DFT results

Q: What does r2SCAN + SOC give for Cs2KCrBr6 [Fm-3m]?
A: The Cr orbital moment for magnetization along [1 1 −1] is 0.013 Bohr magnetons and the Cr orbital moment for magnetization along [1 −1 0] is 0.013 Bohr magnetons.

Task: estimate the r2SCAN + SOC result for ScMnPdPt [F-43m].
Answer: orbital moment of Mn for a-axis magnetisation 0.005 Bohr magnetons, orbital moment of Pd for a-axis magnetisation 0.015 Bohr magnetons and orbital moment of Pt for a-axis magnetisation 0.037 Bohr magnetons